Simulation summary

We ran LDA (VWN) on HfTi2N3 [P-3m1, trigonal] and found that its mean density of states in a window of roughly ±0.2 eV centred on EF is 0.352 states/eV per atom.